Calculated properties

Formula & Symmetry & System & Functional & Remark & Result \\
\hline
Rh2Al5 & P63/mmc & Ge substituting for Al (next to 6 Al and 6 Rh), 1 in 20 & optB88-vdW & - & density of states N(E) averaged over approximately EF ± 0.4 eV 0.239 states/eV per atom \\
lanthanum copper bismuth oxide La3Cu2BiO8 & P4mm & - & TASK & doubtful: the average over energy may be far from the value at the Fermi level itself, and can even change the other way & density of states N(E) averaged over approximately EF ± 0.4 eV 0.155 states/eV per atom \\
intermetallic Fe2Co & P-6m2 & Pd incorporated on the Co sublattice, 1 in 18 & PBEsol & doubtful & density of states N(E) averaged over approximately EF ± 0.4 eV 1.463 states/eV per atom; spin polarization P close to the Fermi level 5.64 %; total magnetic moment per cell 7.67 μ_B; largest single-site spin moment (m_max) 1.604 μ_B \\
yttrium scandium gold germanide YScAu2Ge2 & P3m1 & - & PBEsol & doubtful: the average over energy may be far from the value at the Fermi level itself, and can even change the other way & density of states N(E) averaged over approximately EF ± 0.4 eV 0.350 states/eV per atom \\
A15 AuZr3 & - & - & optB88-vdW & - & density of states N(E) averaged over approximately EF ± 0.4 eV 1.070 states/eV per atom \\
intermetallic SrMg4Zn & Pmma & - & PBEsol+SOC & - & density of states N(E) averaged over approximately EF ± 0.4 eV 0.503 states/eV per atom \\
intermetallic Mo2Ir5Pt & Amm2 & neutral Pt antisite on the Ir site (site 3 of 3), 32-atom cell & SCAN+rVV10 & - & density of states N(E) averaged over approximately EF ± 0.4 eV 0.691 states/eV per atom \\
intermetallic CaAu4Al8 & I4/mmm & - & PBEsol & - & density of states N(E) averaged over approximately EF ± 0.4 eV 0.290 states/eV per atom \\
D019 InTi3 & P6_3/mmc & - & SCAN+rVV10 & - & density of states N(E) averaged over approximately EF ± 0.4 eV 1.181 states/eV per atom \\
GeIr2Mg4Si & P-6m2 & As incorporated on the Ge sublattice, 1 in 4 & r2SCAN & - & density of states N(E) averaged over approximately EF ± 0.4 eV 0.204 states/eV per atom \\
Ta2AlC MAX phase & P63/mmc & Be substituting for Al, 1 in 8 & r2SCAN & - & density of states N(E) averaged over approximately EF ± 0.4 eV 0.290 states/eV per atom \\
intermetallic Be12Pd & I4/mmm & Ni incorporated on the Pd sublattice, 1 in 4 & r2SCAN+rVV10 & - & density of states N(E) averaged over approximately EF ± 0.4 eV 0.158 states/eV per atom \\